Computed values

W2MoTe2S2Se2, nanosheet | revTPSS | mixing energy relative to isostructural W2MoS4Se2 and W2MoTe4Se2 sheets: 4.656 meV/atom